## GaZn2Ti [P4/mmm]
DFT-r2SCAN results
average Ti Bader charge: 1.23 e
average Zn Bader charge: -0.33 e
average Ga Bader charge: -0.58 e

## KHBr [C2/m]
r2SCAN+rVV10 results
average K Bader charge: 0.85 e
average H Bader charge: -0.02 e
average Br Bader charge: -0.83 e

## MgSrBaSb2 [Cmc21]
r2SCAN+rVV10 results
average Ba Bader charge: 1.34 e
average Sr Bader charge: 1.37 e
average Mg Bader charge: 1.50 e
average Sb Bader charge: -2.10 e

## Ba4Se2BrCl [P2/m]
r2SCAN+rVV10 results
average Ba Bader charge: 1.27 e
average Se Bader charge: -1.57 e
average Br Bader charge: -0.97 e
average Cl Bader charge: -0.97 e

## HfNb2Pd5Pt4 [I4/mmm]
DFT-r2SCAN results
average Hf Bader charge: 1.95 e
average Nb Bader charge: 1.59 e
average Pd Bader charge: -0.44 e
average Pt Bader charge: -0.74 e

## Au6LaBa2 [P6/mmm]
DFT-r2SCAN results
average Ba Bader charge: 1.35 e
average La Bader charge: 1.72 e
average Au Bader charge: -0.74 e

## Al3Cu2Fe2 [Cmmm]
DFT-r2SCAN results
average Fe Bader charge: -0.63 e
average Cu Bader charge: -1.01 e
average Al Bader charge: 1.10 e

## Ag2GaSn [P4/mmm]
DFT-r2SCAN results
average Ag Bader charge: -0.10 e
average Ga Bader charge: 0.05 e
average Sn Bader charge: 0.14 e

## TiRhPdIn [I-4m2]
DFT-r2SCAN results
average Ti Bader charge: 1.46 e
average Rh Bader charge: -0.99 e
average Pd Bader charge: -0.84 e
average In Bader charge: 0.37 e

## PuGdBa2O6 [Fm-3m]
r2SCAN+U results
average Ba Bader charge: 1.60 e
average Gd Bader charge: 2.11 e
average Pu Bader charge: 2.57 e
average O Bader charge: -1.31 e

## AlInAg2Sr [Imm2]
DFT-r2SCAN results
average Sr Bader charge: 1.41 e
average Ag Bader charge: -0.85 e
average In Bader charge: -0.44 e
average Al Bader charge: 0.73 e

## Cr2Sr3O8 [P1]
r2SCAN+U results
average Sr Bader charge: 1.66 e
average Cr Bader charge: 2.08 e
average O Bader charge: -1.14 e

## PdCoSrGe2 [I-4m2]
DFT-r2SCAN results
average Sr Bader charge: 1.40 e
average Co Bader charge: -0.02 e
average Pd Bader charge: -0.69 e
average Ge Bader charge: -0.34 e

## hexagonal VBaS3
DFT-r2SCAN results
average Ba Bader charge: 1.56 e
average V Bader charge: 1.60 e
average S Bader charge: -1.05 e

## TiFe12 [I4/mmm]
DFT-r2SCAN results
average Ti Bader charge: 1.41 e
average Fe Bader charge: -0.12 e

## TlHgRuCl6 [C2]
r2SCAN+rVV10 results
average Tl Bader charge: 0.80 e
average Hg Bader charge: 0.90 e
average Ru Bader charge: 1.24 e
average Cl Bader charge: -0.49 e